Calculated properties

* InBiTa2O8 [P-1]: HSE06 hybrid DFT maximum first-shell bond length around bismuth 2.841 Å
* α-Bi2SeO5 [Aem2], -0.8% uniaxial strain along [001]: r2SCAN+D3(BJ) maximum first-shell bond length around bismuth 2.257 Å, ⟨ε_⊥⟩ 0.233 %
* Ba4BiAsO8 [Cmmm], uniaxially strained by +1.5% along [100]: HSE06 hybrid DFT maximum first-shell bond length around bismuth 2.319 Å, ⟨ε_⊥⟩ -0.436 %
* intermetallic Rb2LiBi [Cmcm], under biaxial strain of +1% in the (001) plane: HSE06 hybrid DFT maximum first-shell bond length around bismuth 2.759 Å, lattice strain Δd/d_0 of the (001) planes -0.728 %